Compound, Symmetry, Case, Theory, Remark, Result
rutile MgF₂, P4₂/mnm, "(110)-oriented surface, 9.8 Å film", PBEsol, -, electron affinity 2.90 eV
rhombohedral Au₃AsS₃, R3c, "zinc on the arsenic site (Zn(As)), 1 in 4", PBEsol, doubtful, total magnetic moment per cell 0.022 μ_B; largest local spin magnetic moment μ_spin 0.001 μ_B
orthorhombic Ga₂AlAsSb₂, Imm2, "(100)-oriented surface, 6.4 Å film", r²SCAN, -, electron affinity 4.73 eV
monoclinic ZrSnS₄, P2/m, "sheet, 1 layer", HSE06, -, valence band maximum below the vacuum level 7.18 eV
tetragonal ordered Ge₀.₅Si₂.₅N₄, I4̄, "neutral vacant silicon site (Va(Si)) (site 1 of 2), 28-atom cell", LDA, -, calculated largest spacing between adjacent energy levels near the Fermi level 2.961 eV; calculated occupied-unoccupied gap 0.000 eV
MnAl2O4 spinel, Fd-3m, "neutral Al vacancy, 28-atom cell", r²SCAN, doubtful, total magnetic moment per cell 0.001 μ_B; largest local spin magnetic moment μ_spin 3.970 μ_B
rhombohedral ordered CdSe₀.₂Te₀.₈, R3m, -, SevenNet-0 (machine-learned potential), -, lowest optical phonon frequency at Γ (imaginary shown as negative) 19.43 1/cm
tetragonal LiAgCl₂, P4/mmm, -, MACE-MPA-0+D3(BJ) (machine-learned potential), -, formation energy referenced to the Fm3̄m phases of LiCl and AgCl 43.48 meV/atom